LiLuSiCO₆ in R3, no. 146; WC; formation energy -2.39 eV atom⁻¹
In₄BiSb₃S₁₂ in Pm, no. 6; r2SCAN; formation energy -0.58 eV atom⁻¹
ZrNbMoPd in F-43m; TM; formation energy -0.20 eV atom⁻¹
LiZnSbO₄ in I4̄, no. 82; r2SCAN+rVV10; formation energy -1.61 eV atom⁻¹
VAuGa₂ in P4/mmm, no. 123; PET-OMat-S (machine-learned potential); formation energy -0.09 eV atom⁻¹
LiScS2 in P-3m1; OFR2; formation energy -1.90 eV atom⁻¹
Mg2Y6Ga3Si in I4mm; r2SCAN+D3(BJ)-ATM; formation energy -0.48 eV atom⁻¹
Ag₈SF₆ in R3̄, no. 148; PET-MAD-S 1.6 (machine-learned potential); formation energy -0.98 eV atom⁻¹
TaAu in P4/mmm, 3 + 3 superlattice; rMS-RPBEl; formation energy -0.14 eV atom⁻¹
YCo₂Sn in Fm3̄m, no. 225; r2SCAN+rVV10; formation energy -0.22 eV atom⁻¹
Ta2SiP3 in P-4m2; r2SCAN; formation energy -0.62 eV atom⁻¹
Ru₂Pd₄NiPtGe₄ in I4̄2m, no. 121; SevenNet-l3i5 (machine-learned potential); formation energy -0.34 eV atom⁻¹